{"compound": "amorphous HfO2 with 6.7 OH/nm²", "system": "reaction TiCl4 → TiCl3* + Cl*, 1.19 nm² supercell", "method": "optB88-vdW//r2SCAN+rVV10", "remark": "not checked against measurements; one patch of a glass that a learned potential made; other bonds change too", "E(adsorbed products) − E(separated reactants) [eV]": -1.53}
{"compound": "the reaction RuCl(CO)3* → Ru(CO)3* + Cl* on Ru(0001)", "method": "RPBE//rev-vdW-DF2", "remark": "this method puts whole depositions too far uphill", "surface reaction energy ΔE, each adsorbate in its own cell [eV]": -0.20}
{"compound": "hydroxyl-terminated α-Al2O3(0001), 15.3 bridging OH per nm²", "system": "reaction O-AlMe2* + O3 → O-AlMe(CH2-OOOH)* (oxidant's insertion; following O-H* + AlMe3 → O-AlMe2* + CH4; the grafted Al is bonded to one O and one OH of the surface), 1.37 nm² surface cell", "method": "rev-vdW-DF2//r2SCAN+rVV10", "remark": "not checked against measurements", "E(product, best site found) − E(separated reactants) [eV]": -2.36}
{"compound": "reaction MoCp2Cl2* + AlH3* → MoCp2Cl* + AlH3Cl* on Mo(110)", "method": "optB88-vdW//rev-vdW-DF2", "remark": "this method puts whole depositions too far uphill; a bond is so stretched that an adsorbate may be little more than its pieces", "surface reaction energy ΔE, each adsorbate in its own cell [eV]": -2.59}
{"compound": "the reaction SiH3SiH2* → SiH3* + SiH2* on Si-terminated C54-TiSi2(111)", "method": "RPBE//rev-vdW-DF2", "remark": "not checked against measurements", "surface reaction energy ΔE, each adsorbate in its own cell [eV]": -0.08}
{"compound": "amorphous SiBCN with 8% H (modelled as Si28B24N54C8H10)", "system": "reaction B-C + H2 → B-H + H-C of one molecule with one B-C bond, at one 1.61 Å bond picked as typical, with the attacked B bonded to 2 N and 1 C, and the leaving C to 1 B and 3 Si at angles of 102°, 110° and 132° to the bond", "method": "r2SCAN on r2SCAN+rVV10 geometries", "remark": "the same calculation in r2SCAN+rVV10 missed its lab check on reaction energies; the glass is a bond-switching model; this glass's gap and easiest reactions may be those of defects", "ΔE_rxn (vs. free molecule + empty glass, negative = favourable) [eV]": 0.30}
{"compound": "methyl-functionalized amorphous SiO2 (model of SiOCH) with 2.8 Si-CH3/nm² and 1.4 OH/nm²", "system": "reaction O-H* + Ru(chd)(CO)3 → O-Ru(CO)3(chd·H)* (Ru(chd)(CO)3 = tricarbonyl(1,3-cyclohexadiene)ruthenium) at a full inhibitor layer of butylphosphonic acid (bound by BuPO3H2 + OH* → PC4H10O3* + H2O; 0.7 per nm²), 1.45 nm² supercell", "method": "rev-vdW-DF2//r2SCAN+rVV10", "remark": "not checked against measurements; one patch of a glass that a learned potential made; the slab may have a lower form", "E(adsorbed products) − E(separated reactants) [eV]": 1.78}
{"compound": "the reaction cyclo[C(C)CHCHCHCH]* + O* → cyclo[C(C)CCHCHCH]* + OH* on Rh(211)", "method": "rev-vdW-DF2", "remark": "not checked against measurements", "surface reaction energy ΔE, each adsorbate in its own cell [eV]": 0.15}
{"compound": "reaction Mo((CH3)3CN)(N(CH3)2)* → Mo(N(CH3)2)* + (CH3)3CN* on Si-terminated hexagonal MoSi2(10-11)", "method": "rev-vdW-DF2", "remark": "this method puts whole depositions too far uphill", "surface reaction energy ΔE, each adsorbate in its own cell [eV]": -0.40}
{"compound": "the reaction BH2Cl* → BH2* + Cl* on Cu(111)", "method": "RPBE//rev-vdW-DF2", "remark": "not checked against measurements", "surface reaction energy ΔE, each adsorbate in its own cell [eV]": 0.16}
{"compound": "bare Co(0001) slab", "system": "reaction Ru(tmm)(CO)3 → C7H5O3Ru* + H* (by C-H scission; Ru(tmm)(CO)3 = tricarbonyl(trimethylenemethane)ruthenium) at a full inhibitor layer of aniline (bound by aniline → C6H6N* + ½ H2; 2.0 per nm²), less one molecule per cell,, 1.47 nm² supercell", "method": "rev-vdW-DF2//r2SCAN+rVV10", "remark": "not checked against measurements; other bonds change too; the inhibitors move aside, over an unknown barrier", "E(adsorbed products) − E(separated reactants) [eV]": -3.32}
{"compound": "CN* → C* + N* on W(110)", "method": "RPBE//rev-vdW-DF2", "remark": "not checked against measurements", "surface reaction energy ΔE, each adsorbate in its own cell [eV]": -0.54}
{"compound": "amorphous Si3N4 with 4.3 NH2 and 4.3 NH per nm²", "system": "reaction [C2H3O2]* + WF6 → F* + [C2H3O2]WF5 at a full inhibitor layer of acetic acid (bound by AcOH + NH2* → C2H3O2* + NH3; 4.3 per nm²), 1.16 nm² cell", "method": "rev-vdW-DF2//r2SCAN+rVV10", "remark": "not checked against measurements; its edge-sharing tetrahedra may be unusually reactive; one patch of a glass that a learned potential made; the slab has a lower form", "reaction energy from the separated reactants to the separated products [eV]": 0.07}
{"compound": "the reaction CH3CHC* → CH2CHC* + H* on Si-terminated TiSi(210) (axes b < c < a)", "method": "optB88-vdW//rev-vdW-DF2", "remark": "not checked against measurements", "surface reaction energy ΔE, each adsorbate in its own cell [eV]": 0.10}
{"compound": "elementary reaction Ir(acac)3(ads) → Ir(CH3C(O)CC(CH3)O)(acac)2(ads) + H(ads) on the Ir(211) surface", "system": "acac: acetylacetonate", "method": "optB88-vdW//rev-vdW-DF2", "remark": "this method puts whole depositions too far uphill", "surface reaction energy ΔE, each adsorbate in its own cell [eV]": -1.47}
{"compound": "otherwise H-covered 4H-SiC(000-1) with bilayer steps", "system": "reaction H2O(g) → OH* + H* (dissociative adsorption; OH goes to the Si atom and H to the C atom) at an atom of a step's edge and the lower terrace's nearest (bare Si and bare C), 2.62 nm² cell", "method": "r2SCAN+rVV10", "remark": "not checked against measurements", "reaction energy ΔE, separated reactants → product [eV]": -4.51}
{"compound": "amorphous Ta2O5 with 4.7 OH per nm²", "system": "reaction O-[C5H13O2Si]* + Ru(EtCp)2 → O-Ru(EtCp)* + [C5H13O2Si]EtCp (Ru(EtCp)2 = bis(ethylcyclopentadienyl)ruthenium) at a full inhibitor layer of trimethoxy(propyl)silane (bound by Si(nPr)(OMe)3 + H* → SiC5H13O2* + CH4O; 1.6 per nm²), 1.27 nm² cell", "method": "r2SCAN+rVV10", "remark": "not checked against measurements; one patch of a glass that a learned potential made; the slab has a lower form", "reaction energy from the separated reactants to the separated products [eV]": 4.27}
{"compound": "IrF6(a) → IrF5(a) + F(a) on IrAl(110)-Al/Ir", "method": "RPBE//rev-vdW-DF2", "remark": "this method puts whole depositions too far uphill; the surface itself rearranges", "surface reaction energy ΔE, each adsorbate in its own cell [eV]": -2.32}
{"compound": "reaction Al(C2H5)(dmap)* → Al(C2H5)* + dmap* on Al-terminated θ-CuAl2(001)", "system": "dmap: 1-dimethylamino-2-propoxide", "method": "optB88-vdW//rev-vdW-DF2", "remark": "this method puts whole depositions too far uphill", "surface reaction energy ΔE, each adsorbate in its own cell [eV]": 0.30}
{"compound": "Si(100)-(2×1):H with one H on each dimer atom", "system": "etch step (*Si)2(*SiH)SiH + H2O2(g) → (*Si)2SiH(OH) + *SiH(OH) (H2O2 breaking the Si-Si dimer bond), 1.18 nm² surface cell", "method": "RPBE//r2SCAN+rVV10", "remark": "not checked against measurements; other bonds change too", "ΔE_rxn (separated reactants → product) [eV]": -4.02}
{"compound": "CH3CCH3_ads → CH3CCH2_ads + H_ads on silicon-terminated tetragonal WSi2(112)", "method": "RPBE//rev-vdW-DF2", "remark": "not checked against measurements", "surface reaction energy ΔE, each adsorbate in its own cell [eV]": -0.53}
{"compound": "the reaction chain-C6* → 2 CCC* on Si-terminated NbSi2(10-12)", "system": "chain-C6: a chain of bare carbon atoms", "method": "optB88-vdW//rev-vdW-DF2", "remark": "not checked against measurements; the surface itself rearranges", "surface reaction energy ΔE, each adsorbate in its own cell [eV]": -0.49}
{"compound": "reaction Al(CH3)(Cp)* → Al(Cp)* + CH3* on Al-terminated γ-TiAl(110)", "method": "RPBE//rev-vdW-DF2", "remark": "this method puts whole depositions too far uphill", "surface reaction energy ΔE, each adsorbate in its own cell [eV]": -0.24}
{"compound": "reaction MoH* + H* → Mo* + H2* on Mo/N-terminated β-Mo2N(001)", "method": "RPBE//rev-vdW-DF2", "remark": "this method puts whole depositions too far uphill", "surface reaction energy ΔE, each adsorbate in its own cell [eV]": 0.51}